P_Ru defect 2.1 Å below the Ru(0001) surface by BEEF-vdW on rescaled rev-vdW-DF2 geometries (remark: the same calculation in rev-vdW-DF2 missed its lab check on pure metals) => ΔE_sub (P from PH3(g) − 3/2 H2(g), Ru to Ru(s)) 0.08 eV, segregation energy ΔE_seg referenced to a like site 4.2 Å beneath the surface (negative values favour this site) -0.29 eV
hydrogen-terminated 4H-SiC(0001) with one Si-H bond per top-layer Si atom, etch step (*C)3SiF + HF(g) + H2O(g) → (*C)2SiF2 + *CH + H2O(g) (HF breaking the Si-C back bond, with H2O as the proton's relay), 0.98 nm² cell by r2SCAN+rVV10 (remark: this method missed its lab check on barriers; on the hexagonally stacked one of this polytype's two terraces; the saddle covers only part of the step) => activation energy Ea with respect to the adsorbed reactant state 2.99 eV, ETS (relative to separated reactants) 2.21 eV, reverse activation barrier with respect to the adsorbed final state 1.64 eV, maximum energy increase from any state to any later state along the reaction path, counting desorption 2.99 eV